Relaxed structures from a DFT study of Sr on Zr's site next to interstitial H in ZrO2 (P21/c)

They can include metastable forms and reference structures, such as a clean host or a free molecule. Learned potentials proposed many of the starting structures, and made any amorphous part.

A periodic cell (HO96SrZr47, charge -1), relaxed in HSE06:
145
Lattice="-4.2653 -10.3944 -5.2491 4.2653 -10.3944 5.2491 -11.1837 5.1972 5.2491" pbc="T T T"
Zr -3.359 -10.169 -3.714
O -4.932 -9.049 -2.733
O -4.465 -11.721 -2.497
O -4.46 -6.522 -2.549
O -2.586 -14.683 -1.835
O -7.767 -9.5 -1.822
O -2.591 -9.504 -1.846
O -2.608 -4.311 -1.831
Zr -6.053 -10.622 -1.533
Zr -6.058 -5.416 -1.534
Zr -3.796 -13.209 -1.097
Zr -8.98 -8.011 -1.105
Zr -3.834 -8.016 -1.102
O -2.055 -17.306 -0.788
O -7.251 -12.133 -0.824
O -2.095 -12.093 -0.788
O -12.392 -6.919 -0.805
O -7.364 -6.852 -0.788
O -2.124 -6.883 -0.771
O -5.477 -3.844 -0.239
O -0.223 -19.514 -0.102
O -5.349 -14.347 -0.107
O -0.222 -14.329 -0.131
O -5.392 -9.19 -0.121
O -0.198 -9.163 -0.14
O -10.548 -9.142 -0.117
O -10.528 -3.929 -0.125
O -0.219 -3.934 -0.129
O -5.052 -6.621 -0.045
O -4.928 -11.694 0.124
O -10.093 -6.459 0.121
O -2.998 -3.297 0.721
O -3.032 -13.896 0.787
O -8.225 -8.698 0.789
O -3.046 -8.723 0.761
O -13.345 -3.484 0.795
O -8.209 -3.481 0.804
Zr -1.329 -2.356 1.049
Zr -1.318 -17.96 1.102
Zr -6.503 -12.788 1.104
Zr -1.334 -12.777 1.106
Zr -11.645 -7.58 1.095
Zr -6.526 -7.594 1.083
Zr -1.306 -7.626 1.087
Zr -11.638 -2.377 1.097
Zr -6.469 -2.404 1.101
Zr -4.248 -15.363 1.535
Zr 0.903 -15.371 1.523
Zr -9.408 -10.173 1.535
Zr -4.254 -10.188 1.512
Zr 0.91 -10.196 1.522
Sr -4.222 -5.069 1.484
Zr -9.405 -4.978 1.52
Zr 0.903 -4.975 1.524
Zr -4.246 0.227 1.528
O -2.547 -16.488 1.832
O -7.697 -11.293 1.817
O -2.548 -11.31 1.849
O -12.836 -6.092 1.821
O -7.708 -6.073 1.82
O -7.693 -0.897 1.835
O -2.507 -0.835 1.81
O -2.33 -6.246 1.986
O -5.845 -14.263 2.498
O -0.657 -14.261 2.467
O -10.965 -9.055 2.504
O -5.829 -9.124 2.481
O -0.654 -9.074 2.507
O -10.98 -3.856 2.492
O -0.657 -3.867 2.511
O -5.836 1.343 2.502
O -5.381 -16.922 2.734
O -10.506 -11.724 2.743
O -5.37 -11.749 2.742
O -0.209 -11.715 2.741
O -10.515 -6.536 2.742
O -5.924 -3.77 2.668
O -10.506 -1.335 2.745
O -5.349 -1.291 2.749
O -5.505 -6.658 2.806
O -0.024 -6.545 2.794
O -8.653 -14.709 3.437
O -3.515 -14.684 3.4
O -8.642 -9.507 3.412
O -3.48 -9.473 3.397
O 1.683 -9.507 3.407
O -8.686 -4.335 3.437
O -8.652 0.888 3.416
O -3.275 -4.106 3.519
H -2.693 -3.331 3.589
Zr -6.938 -15.809 3.726
Zr -12.073 -10.604 3.724
Zr -6.926 -10.614 3.709
Zr -1.789 -10.612 3.731
Zr -1.64 -5.532 3.746
Zr -12.08 -5.42 3.713
Zr -6.948 -5.422 3.725
Zr -12.091 -0.225 3.727
Zr -6.955 -0.205 3.706
Zr -4.705 -8.024 4.147
Zr -9.836 -2.819 4.141
Zr -9.845 2.385 4.145
Zr -9.838 -13.201 4.159
Zr -4.688 -13.205 4.157
Zr 0.47 -13.197 4.157
Zr -9.841 -8.013 4.152
Zr 0.51 -8.05 4.159
Zr -4.844 -2.76 4.202
O -8.126 -12.104 4.447
O 2.218 -12.062 4.381
O -3.018 -12.057 4.478
O -8.145 -6.915 4.46
O -3.018 -6.841 4.499
O -8.119 -1.722 4.453
O -6.263 -9.13 5.118
O -1.109 -9.117 5.128
O -6.306 -3.946 5.196
O -10.927 -11.651 5.358
O -5.811 -11.651 5.367
O -0.661 -11.63 5.37
O -10.946 -6.478 5.372
O -5.809 -6.454 5.387
O -0.628 -6.492 5.38
O -10.949 -1.269 5.363
O -5.815 -1.268 5.369
O -10.91 3.953 5.351
O -9.079 -8.687 6.042
O -3.934 -8.696 6.048
O -9.087 1.711 6.037
O 1.233 -8.682 6.052
O -9.108 -3.46 6.065
O -3.978 -3.468 6.061
Zr -7.373 -7.573 6.345
Zr -2.239 -7.572 6.353
Zr -7.404 -2.382 6.373
Zr -5.135 -10.182 6.77
Zr -5.142 -4.979 6.791
O -8.543 -6.059 7.046
O -8.564 -11.288 7.084
O -3.436 -6.087 7.093
O -8.546 -0.856 7.066
O -6.703 -9.059 7.746
O -6.704 -3.844 7.778
O -6.236 -6.532 7.99
Zr -7.78 -5.398 8.967

A periodic cell (HO96SrZr47, charge -3), relaxed in HSE06:
145
Lattice="-4.2653 -10.3944 -5.2491 4.2653 -10.3944 5.2491 -11.1837 5.1972 5.2491" pbc="T T T"
Zr -3.362 -10.172 -3.72
O -4.942 -9.066 -2.694
O -4.493 -11.731 -2.468
O -4.474 -6.544 -2.497
O -2.603 -14.676 -1.85
O -7.768 -9.536 -1.857
O -2.59 -9.494 -1.839
O -2.655 -4.398 -1.803
Zr -6.056 -10.606 -1.54
Zr -6.053 -5.412 -1.526
Zr -3.814 -13.207 -1.103
Zr -8.948 -8.045 -1.136
Zr -3.81 -8.028 -1.087
O -7.241 -12.115 -0.829
O -2.123 -12.073 -0.788
O -12.391 -6.909 -0.807
O -7.231 -6.936 -0.829
O -2.091 -6.93 -0.781
O -2.092 -17.23 -0.719
O -5.379 -14.313 -0.136
O -0.248 -14.296 -0.13
O -10.521 -9.143 -0.133
O -5.384 -9.145 -0.11
O -0.212 -9.117 -0.135
O -5.411 -3.971 -0.108
O -0.217 -3.98 -0.111
O -10.512 -3.937 -0.14
O -0.118 -19.351 0.048
O -4.929 -11.656 0.131
O -10.065 -6.478 0.099
O -4.916 -6.489 0.115
O -3.057 -13.863 0.793
O -8.2 -8.703 0.771
O -3.054 -8.707 0.794
O -13.241 -3.548 0.776
O -8.215 -3.482 0.773
O -3.104 -3.519 0.873
Zr -1.303 -17.928 1.126
Zr -6.497 -12.779 1.081
Zr -1.327 -12.758 1.096
Zr -11.647 -7.585 1.076
Zr -6.495 -7.597 1.082
Zr -1.336 -7.587 1.116
Zr -11.624 -2.377 1.088
Zr -6.511 -2.381 1.104
Zr -1.343 -2.413 1.082
Zr -4.205 0.236 1.392
Zr -4.243 -15.368 1.515
Zr 0.911 -15.354 1.526
Zr -9.417 -10.186 1.525
Zr -4.244 -10.189 1.541
Zr 0.929 -10.105 1.473
Zr -9.397 -4.988 1.486
Zr -4.269 -5.003 1.533
Zr 0.907 -4.995 1.521
O -2.505 -16.39 1.836
O -7.695 -11.287 1.817
O -2.546 -11.3 1.847
O -12.822 -6.107 1.843
O -7.676 -6.089 1.774
O -2.554 -6.117 1.834
O -7.707 -0.874 1.81
O -2.495 -0.845 1.752
O -0.674 -14.254 2.496
O -5.81 -14.245 2.487
O -5.83 -9.066 2.498
O -0.754 -9.112 2.499
O -10.966 -9.036 2.493
O -10.955 -3.863 2.489
O -5.828 -3.873 2.494
O -0.67 -3.888 2.501
O -5.82 1.339 2.497
O -5.339 -16.927 2.741
O -5.374 -11.723 2.739
O -0.191 -11.732 2.734
O -5.376 -6.551 2.728
O -0.233 -6.56 2.744
O -10.49 -6.522 2.723
O -10.509 -1.321 2.725
O -5.373 -1.342 2.733
O -10.505 -11.662 2.772
O 1.748 -8.938 2.944
O -8.611 -4.292 3.316
O -8.611 -14.698 3.428
O -3.509 -14.707 3.435
O -8.639 -9.498 3.396
O -3.513 -9.52 3.431
O -3.511 -4.339 3.434
O -8.651 0.918 3.397
Zr -6.928 -15.812 3.711
Zr -12.087 -10.613 3.742
Zr -6.929 -10.599 3.714
Zr -1.736 -10.601 3.732
Zr -12.072 -5.427 3.71
Zr -6.932 -5.419 3.699
Zr -1.775 -5.437 3.724
Zr -12.088 -0.234 3.725
Zr -6.929 -0.204 3.693
Zr -4.684 -13.197 4.137
Zr -9.843 -8.009 4.138
Zr -9.817 -2.824 4.093
Zr -4.696 -2.829 4.133
Zr -9.88 2.417 4.135
Zr -9.815 -13.197 4.154
Zr 0.453 -13.231 4.174
Zr 0.489 -8.104 4.184
Zr -4.693 -8.015 4.154
O -2.992 -12.101 4.442
O -8.119 -6.927 4.388
O -8.137 -1.665 4.42
O 2.173 -12.38 4.48
O -8.118 -12.081 4.454
O -3.004 -6.897 4.451
H 0.669 -10.089 4.661
O -6.273 -9.131 5.121
O -6.248 -3.94 5.087
O -1.28 -9.073 5.164
O -10.98 -6.46 5.316
O -5.815 -6.444 5.32
O -0.721 -11.726 5.377
O -10.914 -11.59 5.374
O -5.795 -11.647 5.357
O -0.682 -6.424 5.373
O -10.94 -1.294 5.369
O -5.814 -1.279 5.374
O -10.86 3.853 5.491
O -8.964 -3.594 5.791
O -9.078 -8.717 6.014
O -3.921 -3.484 6.021
O -9.053 1.663 6.023
O -3.98 -8.641 6.06
O 1.166 -8.493 6.175
Zr -7.39 -2.392 6.335
Zr -2.221 -7.572 6.352
Zr -7.381 -7.534 6.35
Zr -5.154 -10.145 6.778
Zr -5.136 -4.986 6.772
O -8.674 -6.145 6.916
O -8.578 -11.311 7.082
O -3.388 -6.043 7.067
O -8.582 -0.921 7.09
O -6.54 -3.732 7.683
O -6.757 -9.076 7.76
O -6.129 -6.598 7.883
Sr -7.919 -5.301 9.024

A periodic cell (HO96SrZr47, charge -1), relaxed in DD-r2SCAN (20.6% exact exchange):
145
Lattice="-4.2734 -10.3983 -5.2344 4.2734 -10.3983 5.2344 -11.1317 5.1992 5.2344" pbc="T T T"
Zr -3.37 -10.18 -3.702
O -4.94 -9.05 -2.717
O -4.46 -11.728 -2.495
O -4.454 -6.528 -2.545
O -2.611 -14.72 -1.804
O -7.777 -9.531 -1.793
O -2.616 -9.541 -1.813
O -2.636 -4.348 -1.79
Zr -6.046 -10.619 -1.528
Zr -6.048 -5.414 -1.528
Zr -3.795 -13.209 -1.093
Zr -8.966 -8.01 -1.1
Zr -3.83 -8.015 -1.099
O -2.033 -17.345 -0.809
O -7.224 -12.16 -0.842
O -2.074 -12.128 -0.809
O -12.345 -6.951 -0.825
O -7.331 -6.882 -0.809
O -2.098 -6.922 -0.797
O -5.474 -3.848 -0.229
O -0.234 -19.526 -0.094
O -5.347 -14.356 -0.1
O -0.233 -14.337 -0.121
O -5.39 -9.194 -0.112
O -0.208 -9.171 -0.132
O -10.532 -9.148 -0.108
O -10.511 -3.933 -0.116
O -0.232 -3.94 -0.118
O -5.035 -6.62 -0.047
O -4.911 -11.694 0.117
O -10.061 -6.459 0.116
O -3.044 -13.874 0.809
O -8.224 -8.673 0.813
O -3.059 -8.693 0.788
O -13.33 -3.456 0.82
O -8.206 -3.457 0.825
O -3.024 -3.251 0.758
Zr -1.312 -17.973 1.101
Zr -6.483 -12.798 1.101
Zr -1.328 -12.789 1.104
Zr -11.61 -7.589 1.094
Zr -6.503 -7.601 1.083
Zr -1.299 -7.634 1.085
Zr -11.603 -2.385 1.096
Zr -6.449 -2.41 1.099
Zr -1.323 -2.365 1.052
Zr -4.236 -15.375 1.533
Zr 0.9 -15.383 1.523
Zr -9.381 -10.183 1.533
Zr -4.243 -10.196 1.51
Zr 0.909 -10.206 1.519
Sr -4.206 -5.072 1.477
Zr -9.377 -4.986 1.518
Zr 0.901 -4.984 1.52
Zr -4.233 0.222 1.525
O -2.516 -16.466 1.804
O -7.655 -11.272 1.792
O -2.519 -11.286 1.821
O -12.775 -6.065 1.792
O -7.662 -6.05 1.794
O -7.651 -0.872 1.811
O -2.472 -0.799 1.779
O -2.28 -6.199 1.942
O -5.83 -14.265 2.5
O -0.657 -14.265 2.47
O -10.936 -9.057 2.506
O -5.816 -9.125 2.484
O -0.654 -9.077 2.508
O -10.95 -3.857 2.494
O -0.656 -3.863 2.513
O -5.823 1.345 2.503
O -5.352 -16.932 2.722
O -5.34 -11.755 2.729
O -10.463 -11.733 2.732
O -0.195 -11.724 2.73
O -10.47 -6.543 2.729
O -5.907 -3.77 2.662
O -10.462 -1.341 2.731
O -5.321 -1.295 2.735
O -5.474 -6.663 2.795
O -0.006 -6.557 2.782
O -3.514 -14.716 3.414
O -8.629 -9.54 3.431
O -3.48 -9.5 3.411
O 1.665 -9.549 3.428
O -8.641 0.858 3.434
O -8.64 -14.743 3.454
O -8.669 -4.364 3.453
O -3.273 -4.136 3.532
H -2.688 -3.365 3.576
Zr -6.908 -15.81 3.717
Zr -12.027 -10.604 3.716
Zr -6.896 -10.614 3.702
Zr -1.772 -10.61 3.721
Zr -1.619 -5.53 3.734
Zr -12.032 -5.419 3.704
Zr -6.916 -5.42 3.716
Zr -12.043 -0.221 3.718
Zr -6.924 -0.201 3.7
Zr -9.8 -13.203 4.149
Zr -4.666 -13.206 4.146
Zr 0.481 -13.197 4.149
Zr -9.802 -8.012 4.143
Zr -4.685 -8.024 4.138
Zr -9.796 -2.817 4.131
Zr -9.807 2.39 4.136
Zr 0.521 -8.05 4.151
Zr -4.817 -2.756 4.189
O 2.255 -12.113 4.338
O -8.071 -12.139 4.413
O -2.982 -12.085 4.445
O -8.089 -6.946 4.428
O -8.063 -1.752 4.42
O -2.979 -6.868 4.461
O -6.239 -9.136 5.114
O -1.1 -9.121 5.122
O -6.276 -3.949 5.186
O -10.872 -11.653 5.34
O -5.771 -11.653 5.347
O -0.637 -11.629 5.347
O -10.89 -1.268 5.342
O -10.856 3.957 5.333
O -10.891 -6.479 5.353
O -5.768 -6.454 5.368
O -0.6 -6.493 5.361
O -5.778 -1.264 5.351
O -9.063 1.74 6.048
O -9.056 -8.66 6.057
O -3.923 -8.673 6.057
O 1.228 -8.656 6.062
O -9.083 -3.435 6.076
O -3.964 -3.443 6.068
Zr -7.331 -7.582 6.331
Zr -2.21 -7.58 6.336
Zr -7.362 -2.388 6.359
Zr -5.101 -10.193 6.754
Zr -5.106 -4.986 6.773
O -8.495 -11.262 7.041
O -8.473 -6.03 7.003
O -8.478 -0.828 7.024
O -3.384 -6.062 7.051
O -6.667 -9.061 7.735
O -6.667 -3.845 7.764
O -6.184 -6.538 7.963
Zr -7.727 -5.399 8.946

A periodic cell (HO96SrZr47, charge -3), relaxed in DD-r2SCAN (20.6% exact exchange):
145
Lattice="-4.2734 -10.3983 -5.2344 4.2734 -10.3983 5.2344 -11.1317 5.1992 5.2344" pbc="T T T"
Zr -3.372 -10.179 -3.701
O -4.947 -9.064 -2.669
O -4.482 -11.736 -2.457
O -4.467 -6.547 -2.484
O -2.62 -14.702 -1.815
O -7.773 -9.568 -1.815
O -2.61 -9.521 -1.802
O -2.68 -4.428 -1.761
Zr -6.043 -10.605 -1.524
Zr -6.042 -5.404 -1.508
Zr -3.809 -13.205 -1.089
Zr -8.928 -8.041 -1.125
Zr -3.806 -8.023 -1.074
O -7.206 -12.146 -0.84
O -2.103 -12.1 -0.795
O -7.194 -6.964 -0.842
O -2.07 -6.958 -0.791
O -12.345 -6.933 -0.815
O -2.083 -17.247 -0.711
O -5.372 -14.32 -0.119
O -0.256 -14.303 -0.112
O -10.499 -9.148 -0.118
O -5.377 -9.149 -0.092
O -0.224 -9.12 -0.12
O -5.404 -3.97 -0.091
O -0.224 -3.986 -0.09
O -10.494 -3.94 -0.125
O -0.132 -19.359 0.062
O -4.909 -11.656 0.134
O -10.029 -6.479 0.098
O -4.896 -6.484 0.12
O -3.064 -13.84 0.824
O -8.193 -8.678 0.8
O -3.063 -8.68 0.826
O -13.222 -3.523 0.805
O -8.211 -3.452 0.802
O -3.12 -3.474 0.91
Zr -1.303 -17.937 1.141
Zr -6.476 -12.788 1.088
Zr -1.319 -12.764 1.104
Zr -11.61 -7.592 1.082
Zr -6.474 -7.602 1.089
Zr -1.327 -7.593 1.123
Zr -11.588 -2.38 1.094
Zr -6.486 -2.384 1.11
Zr -1.335 -2.418 1.091
Zr -4.185 0.233 1.401
Zr -4.227 -15.378 1.521
Zr 0.909 -15.365 1.535
Zr -9.388 -10.194 1.528
Zr -4.233 -10.195 1.545
Zr 0.928 -10.106 1.475
Zr -9.366 -4.993 1.487
Zr -4.252 -5.004 1.538
Zr 0.906 -5.003 1.528
O -2.457 -0.818 1.736
O -2.469 -16.36 1.823
O -7.651 -11.264 1.799
O -2.517 -11.276 1.828
O -12.766 -6.086 1.827
O -7.629 -6.063 1.752
O -2.519 -6.084 1.811
O -7.66 -0.848 1.79
O -5.793 -14.247 2.496
O -0.67 -14.248 2.51
O -5.813 -9.063 2.508
O -0.746 -9.109 2.51
O -10.936 -9.039 2.502
O -10.925 -3.862 2.495
O -5.811 -3.868 2.503
O -0.668 -3.884 2.511
O -5.801 1.345 2.503
O -5.308 -16.934 2.734
O -5.345 -11.728 2.734
O -0.17 -11.726 2.734
O -5.345 -6.551 2.725
O -0.217 -6.562 2.743
O -10.444 -6.527 2.717
O -10.465 -1.32 2.719
O -5.338 -1.34 2.726
O -10.462 -11.669 2.769
O 1.756 -8.922 2.934
O -8.593 -4.317 3.327
O -8.592 -14.726 3.448
O -8.621 -9.523 3.417
O -8.629 0.9 3.412
O -3.509 -14.741 3.462
O -3.512 -9.548 3.451
O -3.509 -4.365 3.457
Zr -6.895 -15.814 3.709
Zr -12.037 -10.612 3.743
Zr -6.898 -10.597 3.714
Zr -1.729 -10.601 3.73
Zr -12.024 -5.423 3.707
Zr -6.901 -5.413 3.699
Zr -1.757 -5.43 3.724
Zr -12.042 -0.226 3.726
Zr -6.894 -0.197 3.69
Zr -4.662 -13.197 4.134
Zr -9.802 -8.006 4.136
Zr -9.777 -2.818 4.084
Zr -4.67 -2.822 4.131
Zr -9.841 2.423 4.134
Zr -9.78 -13.198 4.152
Zr 0.466 -13.224 4.171
Zr 0.507 -8.095 4.186
Zr -4.67 -8.01 4.152
O -8.064 -12.109 4.43
O -2.952 -12.133 4.412
O -8.064 -6.952 4.365
O -2.961 -6.926 4.423
O -8.082 -1.684 4.393
O 2.211 -12.422 4.45
H 0.747 -10.083 4.69
O -6.245 -9.135 5.124
O -6.219 -3.944 5.089
O -1.248 -9.085 5.158
O -5.753 -11.648 5.344
O -10.921 -6.458 5.306
O -5.773 -6.446 5.311
O -0.696 -11.721 5.362
O -10.857 -11.594 5.366
O -0.655 -6.423 5.36
O -10.881 -1.294 5.357
O -5.774 -1.279 5.363
O -10.804 3.858 5.478
O -8.927 -3.586 5.778
O -9.048 -8.696 6.029
O -3.905 -3.461 6.034
O -9.019 1.681 6.034
O -3.959 -8.622 6.068
O 1.155 -8.459 6.207
Zr -2.19 -7.578 6.341
Zr -7.337 -7.54 6.346
Zr -7.351 -2.403 6.328
Zr -5.114 -10.151 6.767
Zr -5.102 -4.991 6.765
O -8.607 -6.122 6.888
O -3.337 -6.024 7.035
O -8.513 -11.288 7.053
O -8.522 -0.908 7.068
O -6.501 -3.733 7.678
O -6.716 -9.074 7.756
O -6.081 -6.599 7.872
Sr -7.881 -5.299 9.016

A periodic cell (HO96SrZr47, charge -1), relaxed in r2SCAN:
145
Lattice="-4.2817 -10.4501 -5.2588 4.2817 -10.4501 5.2588 -11.1779 5.2251 5.2588" pbc="T T T"
Zr -3.379 -10.226 -3.721
O -4.957 -9.094 -2.73
O -4.462 -6.561 -2.555
O -4.469 -11.787 -2.506
O -2.618 -14.797 -1.807
O -7.802 -9.582 -1.797
O -2.623 -9.592 -1.817
O -2.643 -4.373 -1.794
Zr -6.064 -10.678 -1.533
Zr -6.066 -5.444 -1.533
Zr -3.809 -13.279 -1.1
Zr -8.998 -8.055 -1.107
Zr -3.844 -8.059 -1.105
O -2.039 -17.434 -0.817
O -7.248 -12.224 -0.85
O -2.08 -12.192 -0.818
O -12.387 -6.989 -0.834
O -2.103 -6.961 -0.806
O -7.356 -6.92 -0.818
O -5.497 -3.869 -0.23
O -0.239 -19.624 -0.095
O -5.368 -14.428 -0.102
O -0.237 -14.41 -0.123
O -10.573 -9.194 -0.109
O -5.412 -9.241 -0.114
O -0.211 -9.218 -0.134
O -10.552 -3.954 -0.118
O -0.236 -3.96 -0.12
O -5.048 -6.653 -0.044
O -4.925 -11.752 0.118
O -10.093 -6.49 0.118
O -3.056 -13.94 0.818
O -8.255 -8.714 0.821
O -3.07 -8.733 0.796
O -13.378 -3.471 0.829
O -8.236 -3.471 0.833
O -3.037 -3.266 0.763
Zr -1.316 -18.058 1.109
Zr -6.506 -12.857 1.109
Zr -1.332 -12.848 1.112
Zr -1.301 -7.668 1.093
Zr -11.65 -7.623 1.101
Zr -6.527 -7.636 1.09
Zr -11.644 -2.392 1.103
Zr -6.472 -2.418 1.105
Zr -1.328 -2.373 1.059
Zr 0.9 -15.455 1.527
Zr -4.255 -15.447 1.538
Zr 0.908 -10.253 1.524
Zr -9.419 -10.229 1.538
Zr -4.261 -10.242 1.514
Sr -4.227 -5.092 1.486
Zr -9.414 -5.006 1.523
Zr 0.9 -5.004 1.525
Zr -4.251 0.228 1.529
O -2.526 -16.545 1.808
O -7.684 -11.324 1.796
O -2.53 -11.34 1.824
O -12.822 -6.092 1.796
O -7.69 -6.076 1.797
O -7.68 -0.873 1.814
O -2.483 -0.8 1.783
O -2.292 -6.225 1.946
O -5.858 -14.335 2.511
O -0.665 -14.335 2.481
O -5.842 -9.168 2.494
O -10.982 -9.101 2.517
O -0.663 -9.122 2.519
O -10.995 -3.875 2.504
O -0.665 -3.882 2.524
O -5.85 1.352 2.513
O -5.372 -17.017 2.736
O -10.5 -11.792 2.745
O -5.36 -11.814 2.742
O -0.195 -11.783 2.743
O -10.507 -6.576 2.743
O -5.936 -3.789 2.673
O -10.499 -1.348 2.745
O -5.34 -1.303 2.748
O -5.493 -6.694 2.808
O -0.007 -6.592 2.794
O -3.532 -14.793 3.435
O -3.496 -9.551 3.432
O 1.666 -9.6 3.449
O -8.676 -14.82 3.475
O -8.664 -9.591 3.451
O -8.704 -4.389 3.473
O -8.676 0.859 3.454
O -3.293 -4.161 3.552
H -2.705 -3.382 3.606
Zr -6.935 -15.894 3.737
Zr -12.073 -10.661 3.735
Zr -6.923 -10.671 3.721
Zr -1.781 -10.668 3.74
Zr -12.078 -5.45 3.724
Zr -6.944 -5.451 3.736
Zr -12.088 -0.227 3.737
Zr -6.953 -0.206 3.718
Zr -1.628 -5.562 3.753
Zr -9.839 -2.835 4.148
Zr -9.842 -13.273 4.166
Zr -4.69 -13.276 4.163
Zr 0.476 -13.267 4.166
Zr -9.845 -8.056 4.161
Zr -4.708 -8.069 4.156
Zr 0.516 -8.095 4.168
Zr -4.845 -2.773 4.207
Zr -9.85 2.398 4.154
O -8.105 -12.203 4.428
O 2.257 -12.177 4.353
O -8.124 -6.983 4.443
O -8.097 -1.764 4.436
O -2.998 -12.148 4.459
O -2.994 -6.905 4.475
O -6.271 -9.182 5.136
O -1.113 -9.167 5.145
O -6.309 -3.971 5.209
O -10.914 -11.71 5.366
O -5.795 -11.71 5.373
O -0.643 -11.686 5.373
O -10.933 -6.511 5.379
O -5.792 -6.485 5.393
O -0.605 -6.525 5.387
O -10.931 -1.273 5.367
O -5.801 -1.269 5.377
O -10.898 3.977 5.359
O -9.096 -8.7 6.089
O -3.945 -8.713 6.089
O 1.224 -8.696 6.095
O -3.987 -3.457 6.102
O -9.123 -3.449 6.108
O -9.103 1.751 6.081
Zr -7.363 -7.615 6.362
Zr -2.223 -7.613 6.367
Zr -7.395 -2.395 6.39
Zr -5.129 -10.238 6.783
Zr -5.135 -5.006 6.803
O -8.513 -6.057 7.031
O -8.533 -11.314 7.069
O -3.404 -6.089 7.078
O -8.518 -0.83 7.052
O -6.703 -9.105 7.77
O -6.704 -3.863 7.799
O -6.212 -6.571 8.001
Zr -7.763 -5.43 8.99

A periodic cell (HO96SrZr47, charge -3), relaxed in r2SCAN:
145
Lattice="-4.2817 -10.4501 -5.2588 4.2817 -10.4501 5.2588 -11.1779 5.2251 5.2588" pbc="T T T"
Zr -3.381 -10.227 -3.72
O -4.965 -9.11 -2.684
O -4.491 -11.796 -2.469
O -4.476 -6.581 -2.495
O -2.627 -14.779 -1.819
O -7.797 -9.618 -1.819
O -2.618 -9.573 -1.806
O -2.686 -4.452 -1.765
Zr -6.06 -10.663 -1.528
Zr -6.06 -5.436 -1.514
Zr -3.823 -13.276 -1.097
Zr -8.96 -8.085 -1.132
Zr -3.819 -8.068 -1.081
O -7.23 -12.209 -0.849
O -2.109 -12.165 -0.805
O -12.388 -6.971 -0.823
O -7.219 -7.001 -0.849
O -2.077 -6.996 -0.8
O -2.09 -17.335 -0.717
O -5.394 -14.392 -0.121
O -0.261 -14.375 -0.114
O -10.54 -9.194 -0.12
O -5.4 -9.195 -0.094
O -0.228 -9.167 -0.123
O -10.535 -3.961 -0.127
O -5.427 -3.99 -0.092
O -0.228 -4.006 -0.092
O -0.136 -19.455 0.058
O -4.923 -11.714 0.135
O -10.061 -6.51 0.1
O -4.91 -6.516 0.121
O -3.076 -13.906 0.833
O -8.223 -8.717 0.808
O -3.075 -8.72 0.834
O -13.27 -3.537 0.815
O -8.243 -3.465 0.812
O -3.131 -3.489 0.918
Zr -1.306 -18.023 1.148
Zr -6.498 -12.847 1.095
Zr -1.322 -12.823 1.111
Zr -11.65 -7.626 1.089
Zr -6.495 -7.635 1.095
Zr -1.332 -7.626 1.131
Zr -11.628 -2.387 1.101
Zr -6.51 -2.391 1.117
Zr -1.339 -2.426 1.098
Zr -4.204 0.238 1.408
Zr -4.245 -15.449 1.527
Zr 0.909 -15.436 1.54
Zr -9.424 -10.24 1.533
Zr -4.251 -10.241 1.549
Zr 0.926 -10.152 1.479
Zr -9.404 -5.014 1.492
Zr -4.272 -5.025 1.542
Zr 0.905 -5.024 1.534
O -2.469 -0.82 1.741
O -2.48 -16.438 1.827
O -7.68 -11.317 1.802
O -2.528 -11.33 1.831
O -12.813 -6.113 1.83
O -7.658 -6.089 1.756
O -2.531 -6.111 1.815
O -7.688 -0.847 1.792
O -5.821 -14.317 2.506
O -0.679 -14.318 2.52
O -0.756 -9.155 2.521
O -10.981 -9.084 2.513
O -5.84 -9.107 2.518
O -10.97 -3.88 2.505
O -5.839 -3.886 2.513
O -0.677 -3.904 2.522
O -5.828 1.352 2.514
O -5.328 -17.019 2.748
O -5.364 -11.787 2.747
O -0.169 -11.784 2.748
O -10.481 -6.561 2.731
O -5.363 -6.585 2.738
O -10.502 -1.326 2.733
O -5.357 -1.347 2.739
O -10.499 -11.728 2.782
O -0.219 -6.596 2.758
O 1.759 -8.975 2.957
O -8.656 -9.575 3.437
O -8.629 -4.345 3.351
O -8.664 0.902 3.433
O -8.63 -14.803 3.469
O -3.527 -14.818 3.483
O -3.529 -9.599 3.472
O -3.526 -4.389 3.476
Zr -6.923 -15.897 3.728
Zr -6.924 -10.654 3.733
Zr -1.737 -10.657 3.749
Zr -12.07 -5.455 3.726
Zr -1.766 -5.462 3.743
Zr -6.928 -5.445 3.717
Zr -12.087 -0.232 3.745
Zr -6.921 -0.202 3.709
Zr -12.083 -10.669 3.763
Zr -9.819 -2.837 4.101
Zr -4.693 -2.841 4.147
Zr -9.821 -13.267 4.169
Zr -4.686 -13.267 4.151
Zr 0.459 -13.293 4.189
Zr -9.844 -8.05 4.153
Zr -4.693 -8.055 4.169
Zr 0.501 -8.141 4.208
Zr -9.884 2.431 4.151
O -8.097 -12.173 4.446
O -2.967 -12.197 4.428
O -8.098 -6.989 4.38
O -2.977 -6.963 4.439
O -8.115 -1.697 4.406
O 2.212 -12.483 4.469
H 0.739 -10.128 4.72
O -6.277 -9.181 5.147
O -6.25 -3.964 5.111
O -1.266 -9.131 5.181
O -10.964 -6.49 5.332
O -5.797 -6.477 5.337
O -0.701 -11.78 5.387
O -10.898 -11.651 5.391
O -5.776 -11.704 5.37
O -0.661 -6.455 5.387
O -10.924 -1.3 5.384
O -5.797 -1.284 5.388
O -10.847 3.879 5.503
O -8.968 -3.595 5.814
O -9.088 -8.736 6.061
O -3.982 -8.661 6.101
O -3.927 -3.476 6.066
O -9.059 1.691 6.067
O 1.151 -8.499 6.241
Zr -7.369 -7.573 6.375
Zr -2.204 -7.612 6.374
Zr -7.38 -2.407 6.358
Zr -5.143 -10.197 6.797
Zr -5.13 -5.012 6.792
O -8.645 -6.148 6.915
O -8.551 -11.341 7.081
O -3.359 -6.051 7.063
O -8.563 -0.912 7.097
O -6.539 -3.753 7.713
O -6.754 -9.118 7.791
O -6.11 -6.632 7.909
Sr -7.915 -5.33 9.056
